r2SCAN ΔSCF on r2SCAN+rVV10 geometries predicts that a Ge atom (bonded to 2 H, and to O of the surface) of intact adsorbed GeH2 on α-cristobalite SiO2(101) with 4.9 single silanols per nm² (coverage 0.61 per nm²) (remark: not checked against measurements; a 3p hole stands in for the 3d one; at best metastable, as a reacted form is lower) has a Ge 3d5/2 BE shift from Ge with 2 bonded H neighbors in GeH2 vapor of -1.79 eV, an initial-state contribution to the germanium 3d5/2 chemical shift from germanium with 2 bonded hydrogen neighbours in GeH2 vapour of -0.38 eV and a screening contribution to the Ge 3d5/2 binding energy shift with respect to Ge bound to 2 H atoms in gaseous GeH2 of -1.41 eV.